DFT results

[HSE06@PBE] BN [P6̄m2, #187], isolated sheet, layer count 1: IP = 6.64 eV
[r2SCAN] NbReSi [P31m]: unit cell dimension a = 6.829 Å, c-axis length = 3.307 Å
[PBEsol+D3] Sn₂F₃I [Cmcm, #63], (110)-oriented surface, thickness t = 12.2 Å: conduction band minimum below the vacuum level = 2.69 eV
[MACE-MPA-0 (machine-learned potential)] ordered In₀.₇₅Ga₀.₂₅P [Cm, #8]: ΔE_f = -0.26 eV/atom
[mBJ] hexagonal GaN, Si substitutional on N, sublattice concentration 1/18: total magnetic moment per cell = 1 Bohr magnetons, highest spin magnetic moment among all atomic sites = 0.216 Bohr magnetons
[PBE+D3] fcc Au, (111)-oriented surface, thickness t = 18.8 Å: DOS within ~0.2 eV of E_F = 0.300 states/eV per atom
[PBEsol] CdHg2Zn2Te5 [Imm2], neutral Zn vacancy (site 1 of 2), 30-atom cell: mean radial displacement of the defect's first coordination shell (positive outward) = -0.171 Å, max. displacement of host atoms = 0.229 Å
[PBE+D3(BJ)] BeHg₂Zn [P2₁, #4], (001)-oriented surface, thickness t = 18.8 Å: workfunction = 4.42 eV